Computed values

adsorbate-free Ir (111) facet, surface Ir atom (bonded to 9 Ir, and to C of the adsorbate; 0.1 Å above the adsorbate-free surface's top heavy atom) beside the adsorbed product of the step OMe* → O* + CH3* (earlier: OMe is adsorbed alone), adsorbate coverage of 0.98 per nm²
functional: r²SCAN+rVV10
remark: the product may have lower forms
d_min(Ir–Ir): 2.69 Å
largest bond length d(Ir–Ir): 2.79 Å
Ir(surface)-C(adsorbate) bond distance: 2.11 Å